DFT results

## 1.15-micron-thick AlGaAs2 with 1E15/cm³ doping
VASP (PBE) results
reverse bias at breakdown: 37.2 V
log₁₀ J_tun at breakdown: -9.35 A/cm²
electron drift velocity under breakdown conditions: 0.591 10⁷ cm/s
field at which the hole impact ionization coefficient reaches 10⁴ cm⁻¹: 0.347 MV/cm

## 10 µm film of 4H-polytype GaN doped to 2 × 10¹⁵ per cm³
VASP (PBE) results
reverse bias at breakdown: 1690 V
log₁₀ J_tun at breakdown: -0.848 A/cm²
E(αn = 10⁴ cm⁻¹): 2.71 MV/cm
threshold energy for hole-initiated impact ionization: 2.98 eV

## 6 µm of 4H-BN, doped to 1e16 cm⁻³
VASP (mBJ) results
reverse bias at breakdown: 3750 V
E(αn = 10⁴ cm⁻¹): 9.82 MV/cm
threshold energy for hole-initiated impact ionization: 8.20 eV

## 0.8 µm of Al3GaAs4, doped to 1e15 cm⁻³
VASP (PBE) results
reverse bias at breakdown: 30.9 V
log₁₀ J_tun at breakdown: -17.9 A/cm²
electron drift velocity under breakdown conditions: 0.624 10⁷ cm/s
field at which the hole impact ionization coefficient reaches 10⁴ cm⁻¹: 0.408 MV/cm

## 0.5 um InP (dopant conc. 3E+16 cm-3)
VASP (mBJ) results
reverse bias at breakdown: 27.6 V
log₁₀ J_tun at breakdown: -13 A/cm²
electron drift velocity under breakdown conditions: 0.532 10⁷ cm/s
field at which the hole impact ionization coefficient reaches 10⁴ cm⁻¹: 0.437 MV/cm

## 10 um, 1E16/cm3 doped 3C-AlGaN2 drift region
PBE bands corrected to HSE06 with PBE electron-phonon scattering, in energy-diffusion and device equations results
reverse bias at breakdown: 1990 V

## 1.1-micron-thick Al3InP4 with 1E15/cm³ doping
diode avalanche simulation with ionisation coefficients from HSE06-matched PBE bands and PBE phonons results
reverse bias at breakdown: 73.4 V

## 10 um, 2E16/cm3 doped 3C-SiC drift region
Quantum ESPRESSO (PBE) results
reverse bias at breakdown: 216 V
electron drift velocity under breakdown conditions: 1.42 10⁷ cm/s
threshold energy for hole-initiated impact ionization: 2.62 eV

## 20 µm of 3C-BP, doped to 2e15 cm⁻³
VASP (mBJ) results
reverse bias at breakdown: 861 V
peak breakdown field: 0.815 MV/cm
E(αn = 10⁴ cm⁻¹): 1.00 MV/cm
electron drift velocity under breakdown conditions: 1.27 10⁷ cm/s

## cubic (3C) Al3GaN4 layer with a thickness of 20 µm and a doping density of 4 × 10¹⁵ cm⁻³
VASP (mBJ) results
reverse bias at breakdown: 6180 V
peak breakdown field: 3.93 MV/cm
log₁₀ J_tun at breakdown: -13.4 A/cm²
electron drift velocity under breakdown conditions: 0.842 10⁷ cm/s

## 10 um, 2E16/cm3 doped 3C-AlN drift region
VASP (mBJ) results
reverse bias at breakdown: 2580 V
peak breakdown field: 4.73 MV/cm
log₁₀ J_tun at breakdown: -16.7 A/cm²
electron drift velocity under breakdown conditions: 0.864 10⁷ cm/s

## 1.4 µm of Ga2AsP, doped to 1e15 cm⁻³
diode avalanche simulation with ionisation coefficients from HSE06-matched PBE bands and PBE phonons results
reverse bias at breakdown: 58.4 V

## 10 µm thick 2H-C layer doped at 5 × 10¹⁶ cm⁻³
VASP (PBE) results
reverse bias at breakdown: 777 V
E(αn = 10⁴ cm⁻¹): 7.47 MV/cm
threshold energy for hole-initiated impact ionization: 6.47 eV

## 1-micron-thick AlSb with 1E15/cm³ doping
VASP (PBE) results
reverse bias at breakdown: 27.4 V
electron drift velocity under breakdown conditions: 0.610 10⁷ cm/s
field at which the hole impact ionization coefficient reaches 10⁴ cm⁻¹: 0.304 MV/cm

## 0.6 µm of GaAs, doped to 3e16 cm⁻³
diode avalanche simulation with ionisation coefficients from HSE06-matched PBE bands and PBE phonons results
reverse bias at breakdown: 19.6 V

## 0.6-micron-thick AlAs with 2E15/cm³ doping
VASP (mBJ) results
reverse bias at breakdown: 32.5 V
electron drift velocity under breakdown conditions: 0.637 10⁷ cm/s
field at which the hole impact ionization coefficient reaches 10⁴ cm⁻¹: 0.589 MV/cm